Simulation summary

At the r2SCAN meta-GGA level, TaSr2KO5 [Immm, orthorhombic] shows a formation energy of -2.99 eV/atom.

At the r2SCAN meta-GGA level, BaAg5Ga7 [Imm2] shows a formation energy of -0.11 eV/atom.

At the r2SCAN+U+rVV10 level, Fr2LiCrCl6 [P-3m1] shows a formation energy of -1.97 eV/atom.

At the r2SCAN meta-GGA level, VMnGa [I4mm] shows a formation energy of -0.31 eV/atom.

According to r2SCAN meta-GGA, RhRuP [F-43m, cubic] has a formation energy of -0.60 eV/atom.

According to r2SCAN+rVV10, Np2In3YTe6 [C2/m, monoclinic] has a formation energy of -0.99 eV/atom.

At the r2SCAN meta-GGA level, Rh3SrP2 [C2/m, monoclinic] shows a formation energy of -0.93 eV/atom.

According to r2SCAN meta-GGA, MgLa8 [I4/mmm, tetragonal] has a formation energy of 0.00 eV/atom.

At the r2SCAN+rVV10 level, SnAu2Cs2S4 [Fddd, orthorhombic] shows a formation energy of -0.84 eV/atom.

At the r2SCAN meta-GGA level, PtPd4Ti [Cmmm, orthorhombic] shows a formation energy of -0.55 eV/atom.

At the r2SCAN meta-GGA level, ZrKRbO3 [C2/c, monoclinic] shows a formation energy of -2.67 eV/atom.

According to r2SCAN+rVV10, Sr5As3F [I4/mcm] has a formation energy of -1.85 eV/atom.